- threefold-coordinated Ge atom bonded to two Ge and one O, close to the GeO2/Ge(001) interface, 0.9 Å into the Ge from interface 1, total charge 0, reaction: among the atoms of Ge-H + HCl, a step that breaks Ge-H and O-H and forms Ge-Cl and H-H: r²SCAN+rVV10 + transition-state theory with a kT/h prefactor (remark: one path at one site in one model; a more direct path may be much lower; the products have a lower arrangement; not checked against measurements) decadic logarithm of the ZPVE-corrected rate constant of the reverse reaction in s⁻¹ at 125 °C 11.0, decadic logarithm of the ZPVE-corrected rate constant of the reverse reaction in s⁻¹ at 400 °C 12.0
- Si DB with two Si and one O nearest neighbours near the interface of Si(001)/SiO2/HfO2:Al, 0.4 Å into the Si from interface 4, the lower (001) face of Si against SiO2, total charge 0, reaction: Si• + H2 → Si-H + H: LC-ωPBE + transition-state theory with a kT/h prefactor (remark: one path at one site in one model; the released atom ends up bonded, not free; an end point may not be fully relaxed; the same calculation in HSE06 missed its lab check) decadic logarithm of the ZPVE-corrected rate constant of the reverse reaction in s⁻¹ at 125 °C 3.1, decadic logarithm of the ZPVE-corrected rate constant of the reverse reaction in s⁻¹ at 400 °C 7.4
- an O vacancy near the interface of HfO2/SiO2 on Si0.75Ge0.25(001) strained to Si, 2.6 Å into the amorphous SiO2 from interface 1, the upper (001) face of Si0.75Ge0.25 against SiO2, total charge 0, reaction: among the atoms of Si-Si + HF, a step that breaks F-H and forms Hf-O, O-Hf, Si-H and Si-F: HSE06 + transition-state theory with a kT/h prefactor (remark: one path at one site in one model; a more direct path may be much lower; not checked against measurements) decadic logarithm of the ZPVE-corrected rate constant of the reverse reaction in s⁻¹ at 125 °C -43.4, decadic logarithm of the ZPVE-corrected rate constant of the reverse reaction in s⁻¹ at 400 °C -20.2
- V_O near the a-Hf0.5Zr0.5O2/a-SiO2 interface, 0.3 Å into the amorphous Hf0.5Zr0.5O2 from interface 1, total charge 0, reaction: the O vacancy + H2 → 2 H on its cations: r²SCAN+rVV10 + transition-state theory with a kT/h prefactor (remark: one path at one site in one model; the H2 is bound to the site; not checked against measurements) decadic logarithm of the ZPVE-corrected rate constant of the reverse reaction in s⁻¹ at 125 °C -2.0, decadic logarithm of the ZPVE-corrected rate constant of the reverse reaction in s⁻¹ at 400 °C 4.3
- Si DB with three O nearest neighbours near the Si(001)/SiO2 interface (model #4), 3.8 Å into the amorphous SiO2 from interface 1, total charge +1, reaction: Si-H + H on an anion → bare Si + H2: HISS + transition-state theory with a kT/h prefactor (remark: one path at one site in one model; the bonds that change differ from those named; the same calculation in HSE06 missed its lab check) decadic logarithm of the ZPVE-corrected rate constant of the reverse reaction in s⁻¹ at 125 °C 1.0, decadic logarithm of the ZPVE-corrected rate constant of the reverse reaction in s⁻¹ at 400 °C 6.1
- threefold-coordinated Si atom with one dangling bond and three C neighbours, near the interface between SiO2 and 4H-SiC(1-100), 0.2 Å into the 4H-SiC from interface 1, total charge 0, reaction: Si• + HF → Si-F + H: r²SCAN + transition-state theory with a kT/h prefactor (remark: one path at one site in one model; the released atom ends up bonded, not free; a higher saddle may be missing; the products have a lower arrangement; not checked against measurements) decadic logarithm of the ZPVE-corrected rate constant of the reverse reaction in s⁻¹ at 125 °C 2.3, decadic logarithm of the ZPVE-corrected rate constant of the reverse reaction in s⁻¹ at 400 °C 6.9